{"formula": "Hf5ZrRh4", "sg": "P4/mmm", "xc": "PET-OMat-S (machine-learned potential)", "softest optical mode frequency at q = 0 (negative if unstable) [cm^-1]": 38.96}
{"formula": "PtNi3Cu3Al", "sg": "R3m", "xc": "EAM (force field)", "softest optical mode frequency at q = 0 (negative if unstable) [cm^-1]": 85.30}
{"formula": "LiLaPd", "sg": "P-62m", "xc": "PET-OMat-S (machine-learned potential)", "softest optical mode frequency at q = 0 (negative if unstable) [cm^-1]": 63.21}
{"formula": "Ga2Al4P5As", "sg": "Cm", "xc": "PET-OMAD-S+D3(BJ) (machine-learned potential)", "softest optical mode frequency at q = 0 (negative if unstable) [cm^-1]": 67.44}